DFT results

According to HSE06-D3(BJ)//r2SCAN+rVV10 with a ωB97M-V cluster correction, the etch step (*O)3Si(CH3) + HF(g) + NH3(g) → (*O)2SiF(CH3) + *OH + NH3(g) (HF breaking the Si-O back bond, with NH3 as the proton's relay) on a-SiO₂ with a surface Si-CH₃ concentration of 4.1 × 10¹⁴ cm⁻² (surface Si with pre-reaction bonds to O of 1.62, 1.64 and 1.67 Å and to C of 1.85 Å, of which the 1.62 Å one breaks, lateral cell area 1.45 nm²) (remark: not checked against measurements; a better way to the gas may need less; may include the release of crowding strain; one patch of a glass that a learned potential made; one site of one small amorphous model) has a desorption energy of the gas-phase product of 0.48 eV.